| compound | space group | method | remark | ΔHf [eV atom⁻¹] |
|---|---|---|---|---|
| Ti6PdPb | No. 200 | LAK | doubtful: it includes the strain energy of another functional's geometry | -0.08 |
| ZrPdNiAl | No. 216 | DFT-HSE06 | - | -0.76 |
| SrAu2Zn | No. 166 | DFT-HSE06 | - | -0.55 |
| Ru2O5 | C2/m | TM | - | -0.81 |